First-principles data

## cubic RhMoTiHf in F-43m
r2SCAN meta-GGA results
plasma frequency: 5.07 eV
rms Fermi velocity: 4.66 ×10⁵ m/s
resistivity times mean free path: 10.2 ×10⁻¹⁶ Ω m²